MS2 run on AlPb₂NbO₆ [Pmm2], in the unit cell of ScPb₂NbO₆ finished: computed energy gap = 2.09 eV
HSEsol run on SrZnOTe [Cmcm] finished: computed energy gap = 1.24 eV